Computed values

single W adatom on suspended monolayer 1H (trigonal prismatic) MoS<sub>2</sub> with one Mo site occupied by Nb, where it lands by r2SCAN+rVV10 (remark: this method missed its lab check) → distance of the atom from the monolayer mid-plane 2.91 Å
amorphous InGaZnO4, O atom (neighbours Ga at 1.82 Å (which has 3 O), Ga at 1.96 Å (5 O), In at 2.14 Å (6 O); 3.2 Å from the defect) at an O vacancy (charge +1; the missing O was bonded to 2 In and 1 Ga; nearest metals Ga at 1.9 Å, In at 2.1 Å, In at 3.0 Å, Ga at 3.7 Å and Ga at 3.7 Å) by DFT (r2SCAN) (remark: not checked against measurements; a learned potential made the glass; it may ionize in a larger cell; this form is never the stable one in HSE06) → contact hyperfine parameter for O-17 -39.5 MHz, principal value of A(¹⁷O) with the smallest magnitude -32.2 MHz, intermediate-magnitude principal value of the ¹⁷O hyperfine tensor -32.4 MHz, principal ¹⁷O hyperfine coupling constant of largest magnitude -54.1 MHz
pair of neutral Si and Re atoms in vacuum, lowest electronic state found, relative to the separate atoms by scalar-relativistic ωB97M-V (remark: not checked against measurements) → interaction energy ΔE<sub>int</sub> at 0.6 Å 816.5 eV, interaction energy ΔE<sub>int</sub> at 0.7 Å 481.8 eV, interaction energy ΔE<sub>int</sub> at 0.8 Å 298.1 eV
electron-induced loss of a singly charged hydrogen cation from gas-phase GeH<sub>3</sub>(SH) leaving neutral GeH<sub>2</sub>(SH) and 2 free electrons by r2SCAN-D4//ωB97X-D3(BJ) (remark: not checked against measurements) → 0 K thermochemical limit for the reaction 16.90 eV
zinc-blende AlP [F-43m], Na on Al's site by DFT (r2SCAN) → closest sodium–phosphorus distance, charge state -1 2.58 Å, Na displacement from the ideal lattice site, charge state -1 0.23 Å
a-In–Ga–Zn–O with cation ratio In:Ga:Zn = 1:3:2, Ga atom (neighbours O at 1.82, 1.83 and 1.85 Å; nearest metal Ga at 2.91 Å; 1.92 Å from the defect) with the most spin in its sphere at an O vacancy (charge +1; the missing O was bonded to 2 Ga and 1 Zn; nearest metals Ga at 1.6 Å, Ga at 1.9 Å, Zn at 2.1 Å, Zn at 3.8 Å and Ga at 3.8 Å) by DFT (r2SCAN) (remark: a learned potential made the glass; this form is never the stable one in HSE06) → s-like net spin within the atom's PAW radius 0.059 electrons, spin-up minus spin-down p occupancy of the atom's PAW sphere 0.085 electrons, d spin density integrated over the atom's PAW sphere 0.013 electrons
homogeneous gas reaction in which SiCl(CH<sub>3</sub>)<sub>3</sub> and Zn(C<sub>2</sub>H<sub>5</sub>)<sub>2</sub> swap ligands to yield Si(CH<sub>2</sub>CH<sub>3</sub>)(CH<sub>3</sub>)<sub>3</sub> and Zn(C<sub>2</sub>H<sub>5</sub>)Cl by ωB97M-V//ωB97X-D3(BJ) (remark: not checked against measurements) → activation enthalpy ΔH‡ at 298 K for the singlet pathway from isolated reactants 125.0 kJ mol⁻¹
α-cristobalite SiO<sub>2</sub>(101) surface with 4.9 single silanol groups per nm², band of the antisymmetric C-H stretch of CH3 bonded to C (2 modes per cell) at the reacting site after the step O-H* + Ru(EtCp)(dmpd) → O-Ru(EtCp)* + Hdmpd (dmpd = 2,4-dimethylpentadienyl), 1.6 nm² cell by r2SCAN+rVV10 (remark: the product may have lower forms) → d<sub>avg</sub> of the bonds involved in the stretching mode 1.093 Å, Cartesian IFC between the bonded atoms in the bond direction 29.9 eV/Å²
gas-phase reaction ZnHI → ZnI + H by a collision-limit estimate on ωB97M-V//PBE0-D3(BJ) (remark: not checked against measurements) → log10 k<sub>∞</sub> (s⁻¹), upper bound, 200 °C -19.1, log10 k<sub>∞</sub> (s⁻¹), upper bound, 300 °C -12.9, log10 k<sub>∞</sub> (s⁻¹), upper bound, 400 °C -8.5
AlMe2Cl adsorbed on bare Si(111), with adatoms and rest atoms (2×2), coverage 0.65 per nm², intact by rev-vdW-DF2//r2SCAN+rVV10 (remark: the same calculation in r2SCAN+rVV10 missed its lab check; partly dissociated, with a bond stretched by over 18%; at best metastable, as a reacted form is lower in r2SCAN+rVV10) → adsorption energy relative to ½ [AlMe2Cl]2 -0.77 eV
gaseous FeF2(CO)4, name: tetracarbonyldifluoroiron by ωB97M-V//ωB97X-D3(BJ) (remark: a ground state's spin is unsure) → electronic energy of the quintet relative to the singlet -0.15 eV
a shorted capacitor of wurtzite Al0.86Sc0.14N (0001) between Mo(111) electrodes, 8 cation planes thick, ordered alloy with zigzag chains of the rarer cation, bcc Mo strained to fit the film, abrupt single-domain model by r2SCAN+rVV10 (remark: not checked against measurements) → bulk-averaged out-of-plane polar cation–anion offset Δz<sub>bulk</sub> 0.56 Å
gaseous TiCp(OMe)⁺, doublet, cation of: (cyclopentadienyl)(methoxo)titanium by ωB97X-D3(BJ) → shortest Ti–C bond length (central atom to ligand) 2.265 Å, largest Ti–C separation between centre and ligand 2.348 Å, titanium–oxygen distance 1.749 Å, ∠Cp–Ti–O 168 deg
process e⁻ + TiF<sub>4</sub>(NH<sub>3</sub>) → TiF<sub>3</sub>(NH<sub>3</sub>)⁻ + F (DEA, gas phase, product anion as loosely associated fragments) by B2GP-PLYP-D3(BJ)//ωB97X-D3(BJ) (remark: not checked against measurements; a ground state's spin is unsure) → 0 K thermochemical limit for the reaction 5.39 eV
a-In–Ga–Zn–O with cation ratio In:Ga:Zn = 10:1:1, O atom (bonded to 4 In; to 3 In without the defect; 2.99 Å from the defect) at interstitial H (charge -1; as a hydroxyl; nearest metals In at 2.6 Å, In at 2.6 Å, In at 2.6 Å, In at 2.7 Å and In at 3.4 Å) by DFT (r2SCAN) (remark: not checked against measurements; a learned potential made the glass; it may ionize in a larger cell; metals trap two of the electrons, and in HSE06 such forms are almost never as stable as charge +1; without the cell's charged background, about 0.2 eV higher per unit of positive charge; with the core hole its sign may differ) → initial-state O 1s core-level binding energy shift relative to the O average in the defect-free film 0.00 eV, initial-state ΔBE(O 1s) vs. the same atom without the defect 0.08 eV
aqueous [Ni(HSO4)(H2O)5]⁺, octahedral, triplet, ligand bound by 1 sulfuryl O, protonated at sulfuryl O; ligand, in any protonation state: sulfate by B3LYP-D4/C-PCM with no outer waters → d(O–H) of the most positively charged hydrogen 0.973 Å, zero point energy E<sub>ZP</sub> 404.3 kJ mol⁻¹, nickel coordination number (CN) 6